Simulation summary

formula  space group  case  functional  remark  result  experiment
YInN₂  R-3m, no. 166  -  r2SCAN  -  energy relative to the P-3m1 ordering -15.28 meV atom⁻¹  -
CrF3  R-3c  +2.4% biaxial strain in the (0001) plane  PBEsol+U  -  largest on-site spin moment 2.860 Bohr magnetons  unstrained CrF3 (R-3c): ordered moment = 3 μB (for Cr, 4.2 K)
Mg₂SnGeO₆  R3, no. 146  -  TASK  -  CBM effective mass 0.36 m₀  -
InSbTeSe  Ima2, no. 46  using the InGaTeSe cell parameters  r2SCAN  -  computed electronic band gap 0.0 eV  -
HgPtAs  P4/nmm, no. 129  under 1.5 GPa pressure  PBE  -  lattice parameter a 3.891 Å; cell length c 7.603 Å; ρ_calc 13.58 g/cc; average nearest-neighbour interatomic distance 2.555 Å; d_avg (Pt site to first-shell neighbours) 2.457 Å  -
CaZnF4  P4/mmm  -  rSCAN  doubtful: it includes the strain energy of another functional's geometry  formation energy per atom -3.3 eV atom⁻¹  -
ReMoO₆  P4/mmm, no. 123  using the CrMoO₆ cell parameters  PBEsol  -  average nearest-neighbour interatomic distance 1.842 Å; avg. NN distance at the Re site (6 neighbors) 1.843 Å  -
SiO₂  Pccn, no. 56  (100) in-plane biaxial strain of +1.6%, no out-of-plane cell relaxation  PBEsol  -  strain energy 5.650 meV atom⁻¹; average in-plane stress (tensile positive) 4.157 GPa  -
CoPd  P-6m2  -  optB88-vdW  -  net magnetic moment μ 1.1 Bohr magnetons per atom  CoPd (Fm-3m): saturation moment per atom = 1.16 μB (extrapolated to 0 K and infinite field, magnetic induction)
GaAl₂P₃  I-4m2, no. 119  -  LDA  -  volume per atom 20 Å³/atom  -
Ge₂S₃Se  P3m1, no. 156  -  PBE+D3(BJ)  -  formation energy per atom -0.3 eV atom⁻¹  -
MgZn₃O₄  I-42m, no. 121  (100) in-plane biaxial strain of -3%  rigid-ion Morse (force field)  -  strain energy 5.946 meV atom⁻¹; average in-plane stress (tensile positive) -2.886 GPa  -
Li2SbOF5  P31  +1.6% biaxial strain in the (0001) plane, other dimensions held  HSE06@PBE  -  computed smallest valence-to-conduction band gap at the same k-point 4.522 eV  -
In₆PAs₅  P3m1, no. 156  -  MACE-MPA-0 (machine-learned potential)  -  volume per atom 29 Å³/atom  -
W₂MoGeSi₅  I4mm, no. 107  -  rSCAN  -  volume per atom 14 Å³/atom  -
BN  P-6m2, no. 187  -  rev-vdW-DF2  doubtful: the k-points may have missed a band edge, or a crossing of bands  CBM effective mass 0.85 m₀  -
La₂YAl₃O₉  Cmmm, no. 65  (001) in-plane biaxial strain of +2.4%, no out-of-plane cell relaxation  optB88-vdW  -  computed electronic band gap 3.0 eV  -
SnTiSSe₃  P3m1, no. 156  -  PET-MAD-S 1.6+D3(BJ) (machine-learned potential)  -  Hill shear modulus 23.42 GPa; Young's modulus (Voigt–Reuss–Hill average) 58.58 GPa; single-crystal elastic constant C11 115.8 GPa; single-crystal elastic constant C12 31.56 GPa; single-crystal elastic constant C13 12.29 GPa; single-crystal elastic constant C33 47.93 GPa  -
TlGaF4  I-4m2  -  PBE  -  single-crystal elastic constant C13 12.44 GPa; single-crystal elastic constant C33 24.06 GPa; single-crystal elastic constant C44 3.10 GPa; VRH Poisson's ratio 0.374; longitudinal wave speed c_L in a polycrystal 2.255 km s⁻¹; transverse wave speed c_T in a polycrystalline solid 1.010 km s⁻¹  -
NiAgCu₂In₂  P-6m2, no. 187  -  PBE  -  volume per atom 16 Å³/atom  -
Mo₂Se₃Te  P3m1, no. 156  (0001) in-plane biaxial strain of -2%  PBE+D3(BJ)  -  lattice parameter a 3.265 Å; cell length c 13.07 Å; ρ_calc 7.656 g/cc; average nearest-neighbour interatomic distance 2.550 Å; minimum distance from Mo to its nearest neighbors 2.515 Å; d_max from Mo to its first coordination shell 2.697 Å  -
HfTiO₄  Pc, no. 7  -  MACE-MPA-0 (machine-learned potential)  -  volume per atom 11 Å³/atom  -
LuMn4Si2  P42/mnm  -  PBE  -  lattice parameter a 6.875 Å; cell length c 3.906 Å  -
CdZn₉  Amm2, no. 38  -  PET-MAD-S 1.6 (machine-learned potential)  doubtful: it relaxed to a cell whose proportions differ from the given one's by over 8%  volume per atom 15 Å³/atom  -